compound	space group	system	theory	result
ordered Na0.25Li0.75H3Si2O6	P1, #1	-	DD-r2SCANH	computed Eg 9.8 eV
ordered Hg0.5Zn0.5Se0.75Te0.25	P-4m2, #115	Se_{Te}^{×} center, 32-atom host supercell, chemical potentials taken from the elemental phases	PET-OMat-S (machine-learned potential)	energy of formation -0.2 eV